Computed values

Compound & Case & Theory & Remark & Arrhenius-form activation energy for release of the gaseous product from the surface at 250 °C [eV] & lg(k$_{des}$/s⁻¹) for gaseous product desorption, T = 250 °C \\
\hline
amorphous SiO$_2$ surface with an OH density of 4.1 nm⁻² & reaction O-H* + MoOCl4 → O-MoOCl3* + HCl, 1.45 nm² slab cell, gas phase at 10 Pa & transition-state theory on optB88-vdW//r²SCAN+rVV10 & not checked against measurements; one patch of a glass that a learned potential made; the slab has a lower form & 0.40 & 12.1 \\